Al3 As1 Ga3 P2 Sb3 in #157; r2SCAN+D3(BJ) (remark: doubtful: it includes the strain energy of another functional's geometry); E_mix (ref. GaAlAsSb and GaAlPSb, both P3m1) -1.242 meV per atom